DFT results

## monoclinic ordered Zn1.5Cd0.5TaN3 (C2, #5)
PBEsol results
bulk modulus B0: 114 GPa

## tetragonal Ca5RhPd4 (P4/mmm, #123)
PBEsol results
bulk modulus B0: 67 GPa

## M'-YTaO4 (P2/c, #13), Ru atom occupying a Ta lattice site, 1 in 4
PBEsol results
computed E_gap (HOMO-LUMO): 0.448 eV

## tetragonal Pt4Pd3Al (I4/mmm, #139), neutral Al on the Pd site (next to 4 Pd and 8 Pt), 32-atom cell
SG4 results
DOS within ~0.4 eV of EF: 0.855 states/eV per atom

## tetragonal TiNb2Al2 (P4/mbm, #127), neutral H in an interstitial position, 30-atom cell
r²SCAN results
greatest distance moved by any host atom: 0.075 Å

## trigonal TiWP2 (P-3m1, #164), neutral Ti on the W site, 36-atom cell, from the pure elements
PBEsol results
formation energy E_f: -1.34 eV

## CsAcSSe (R3m), neutral Cu interstitial, 28-atom cell
DD-RSH-CAM results
remark: doubtful: the k-mesh, or the interpolation on it, may be too coarse
computed maximum bandgap in the neighbourhood of the Fermi energy: 3.292 eV
total magnetization of the cell: 1 μB
maximum local spin moment: 0.028 μB

## spinel CdIn2O4, Cu atom occupying an In lattice site, 1 in 8
N12-SX results
computed maximum bandgap in the neighbourhood of the Fermi energy: 2.257 eV
computed E_gap (HOMO-LUMO): 2.257 eV
total magnetization of the cell: 2 μB
maximum local spin moment: 1.033 μB